Simulation summary

LuIn4 (P21/m) | r2SCAN meta-GGA | density of states within about 0.2 eV of the Fermi level 0.414 states/eV per atom
La3Cu2Cd4 (C2/m) | DFT (PBEsol) | density of states within about 0.2 eV of the Fermi level 0.741 states/eV per atom | shear modulus (Hill average) 23.01 GPa | Young's modulus (Hill average) 60.97 GPa | Poisson's ratio (Hill average) 0.325 | longitudinal speed of sound in a polycrystal 3.373 km/s | transverse speed of sound in a polycrystal 1.718 km/s
Fe2Mn3Pt (P-3m1), (0001) plane strained biaxially by -3.6%, remaining dimensions unchanged | DFT-LDA | density of states within about 0.2 eV of the Fermi level 1.236 states/eV per atom | spin polarisation near the Fermi level 39.25 % | largest spin moment on one atom 2.273 μB
ordered ScNbFeSi0.5Ge1.5 (Cm), biaxially strained by -1.5% in the (100) plane | r2SCAN+SOC | density of states within about 0.2 eV of the Fermi level 0.633 states/eV per atom
NbPtIn (P-62m) | optPBE-vdW | density of states within about 0.2 eV of the Fermi level 0.785 states/eV per atom
LaSb (Pm-3m), on the lattice of LaAs | HSE12s | density of states within about 0.2 eV of the Fermi level 0.574 states/eV per atom | mean Fermi velocity 4.795 10⁵ m/s
Mn3Pt2Pd5 (P4/mmm) | optPBE-vdW | density of states within about 0.2 eV of the Fermi level 0.722 states/eV per atom | spin polarisation near the Fermi level -1.39 % | largest spin moment on one atom 3.877 μB
CuCrTe2 (R-3m), at 2 GPa | DFT (PBEsol) | density of states within about 0.2 eV of the Fermi level 0.300 states/eV per atom | mean Fermi velocity 3.017 10⁵ m/s | spin polarisation near the Fermi level 19.00 % | largest spin moment on one atom 2.941 μB
Os4IrCoSi2 (P-4m2) | r2SCAN meta-GGA | density of states within about 0.2 eV of the Fermi level 0.603 states/eV per atom | shear modulus (Hill average) 105.2 GPa | Young's modulus (Hill average) 285.6 GPa | elastic constant C11 406.5 GPa | elastic constant C12 337.2 GPa | elastic constant C13 260.8 GPa
cubic perovskite CdTiO3 (Pm-3m) | DFT-LDA | density of states within about 0.2 eV of the Fermi level 0.135 states/eV per atom
CaPt2As (I-42d), same cell size and shape as BaPt2As | r2SCAN meta-GGA | density of states within about 0.2 eV of the Fermi level 0.344 states/eV per atom
Ir2AgCu3Al2 (R3m), biaxially strained by -2% in the (0001) plane | r2SCAN meta-GGA | density of states within about 0.2 eV of the Fermi level 0.410 states/eV per atom | energy relative to the unstrained cell 13.85 meV/atom | mean in-plane stress, positive in tension -8.236 GPa